Simulation summary

Co2HfB2(100) slab (No. 139), slab thickness = 5.1 Å | mBEEF | work function 4.67 eV
copper(I) tetracyanoborate (No. 215), point defect Zn_N, site fraction 1/16 | rMS-RPBEl (remark: doubtful: it includes the strain energy of another functional's geometry) | substitution energy 4.74 eV